LDA run on HfSSe, 2D sheet finished: lowest optical phonon frequency at Γ (imaginary shown as negative) = 51.67 cm-1
PET-MAD-S 1.6+D3(BJ) (machine-learned potential) run on InGaSe2 (space group Pm) finished: cell volume per atom = 26.7 Å³ per atom
PBEsol run on B3 OZn, -4.5% biaxial strain parallel to (110) finished: mass density = 5.965 g/cc, avg. NN distance r_NN = 1.951 angstrom, minimum distance from O to its nearest neighbors = 1.951 angstrom, longest O–X distance (X = first-shell neighbor) = 1.954 angstrom, out-of-plane strain ε_⊥ for the (110) orientation = 4.883 % [expt.: unstrained OZn (hexagonal, P63mc): density 5.66 g/cm³]
GLLB-SC run on W2Mo2Se3Te5 (space group P3m1) finished: reciprocal of the direction-averaged inverse hole effective mass = 0.712 m_0
LDA run on Si6TiVZr (space group #3) finished: electronic DOS in a window of about ±0.2 eV centered on the Fermi energy = 0.358 states/eV per atom
revTPSS run on Al3Ni3Ru2 (space group #25) finished: cell volume per atom = 12.3 Å³ per atom
PBEsol run on Al7Nb3Ru2 (space group #69), -1% biaxial strain parallel to (100) finished: cell volume per atom = 15.1 Å³ per atom
PET-OMAD-S (machine-learned potential) run on As3In4P (space group #215) (remark: without LO-TO splitting) finished: ω_max(Γ) = 295 cm-1
r2SCAN run on IrNi2RuSi8 (space group #123) finished: calculated band gap E_g = 0.00 eV
PBE run on GeMgN2 (space group #160) (remark: doubtful: it includes the strain energy of another functional's geometry) finished: E_form = -0.36 eV/atom
HSE06 run on BaO6SnTi2 (space group #38) finished: calculated E_g (direct) = 3.064 eV
MACE-MPA-0 (machine-learned potential) run on BaAl2TiO6 (space group P4/mmm) (remark: without LO-TO splitting) finished: ω_max(Γ) = 895 cm-1